Computed values

- sodium-doped Cu₂O with a dopant concentration of 10^18 cm⁻³, annealed at 400 °C after growth at 1100 °C, an anion share of 1 and a hydrogen partial pressure of 10^−2 bar: VASP (PBEsol) (remark: hydrogen from H2 or its compound with the anion, whichever gives it the lower chemical potential) acceptor ionization energy E_A 0.145 eV
- LiMg6Zn2ScO10 (C2/m): r²SCAN atomic volume 10 Å^3/atom
- Te in 2 µm thick Si doped to 8 × 10¹⁵ cm⁻³: VASP (PBE, one k-point) first level above the valence band edge 0.506 eV, conduction band edge minus last level energy 0.382 eV, log₁₀ of the current density under dark conditions -17.1 A/cm²
- ThCr2Si2-type LuIr₂Si₂ (No. 139): r²SCAN net magnetization 0.0 μB/atom
- ThNI (001) surface (No. 129): HSE06, with the vacuum from r2SCAN+rVV10 ionisation potential at the HSE06 level 6.46 eV, HSE06 electron affinity of the most stable surface 2.81 eV
- BaSrCu₈ (No. 63): PBE computed E_g 0.0 eV
- Pd₃PbH (No. 221): r2SCAN+rVV10 formation energy from the elements -0.3 eV/atom
- Sr₃PO₄N (No. 42): r²SCAN net magnetization 0.0 μB/atom
- cubic double perovskite Ba₂MgWO₆ (110) surface: r²SCAN surface energy σ 1.2 J/m2
- Σ3(111) Nb boundary containing Ni solute: VASP (PBEsol) solute segregation energy -1.22 eV per solute, Rice–Wang embrittling potency -0.728 eV per solute, energy of segregation of the least tightly bound solute -1.22 eV, expansion normal to the grain boundary 0.425 Å
- GaP, doped with 10^17.1 cm⁻³ Zn, grown at 620 °C with anion share 0: VASP (PBEsol with hybrid band edges) log10 of the hole concentration in cm⁻³ 17.07, acceptor ionization energy E_A 0.0451 eV, dopant supersaturation -0.164 eV
- YNiBeC (No. 129): r²SCAN formation energy from the elements -0.2 eV/atom
- CsLaBe₄N₄ (No. 127): r2SCAN+rVV10 crystallographic density D_x 4.41 g/cm3, E_compound − E_competing phases 23 meV atom⁻¹, cohesive energy of the solid 5.15 eV/atom
- Cs₂CaMgCl₆ (No. 225): HSE06 computed E_g^dir 6.84 eV
- CuGaS₂:Zn ([Zn] = 10^20 cm⁻³, growth temperature 900 °C, anion share 1, Cu share 1): VASP (PBEsol) acceptor ionization energy E_A 0.0851 eV, dopant supersaturation -0.318 eV
- Na₂Sn₂Se₃ (No. 164): r2SCAN+rVV10 net magnetization 0.0 μB/atom
- Ni2Be (I4/mmm), (110) surface, no spin: PBE workfunction 5.0 eV
- antiperovskite Ca3SnO (Pm-3m), (100) surface: r²SCAN (remark: may be polar) surface energy σ 1.1 J/m2
- Cs₂S₃ (No. 36): HSE06 computed E_g^dir 2.47 eV
- Ba₃La₂Gd₂O₉ (No. 146), native O interstitial (Oᵢ): r²SCAN interstitial oxygen binding energy 0.29 eV, change in cell volume induced by one extra oxygen atom 4.9 Å^3, change in total magnetization of the cell upon insertion of one O atom 0.00 μ_B
- Ta4NbC5 (P63/mmc), interstitial H: r²SCAN interstitial hydrogen binding energy -1.01 eV, change in cell volume induced by one extra hydrogen atom 2.1 Å^3, change in total magnetization of the cell upon insertion of one H atom 0.00 μ_B
- K₃W₂Co₄As₆ (No. 119): r²SCAN formation energy from the elements -0.3 eV/atom
- Be9Te6Se2Br2 (P-4m2): HSE06 computed E_g 2.7 eV
- Al with 0.1% Y, 200 nm grains and Σ5(310) boundaries: PBE ΔE_seg -1.41 eV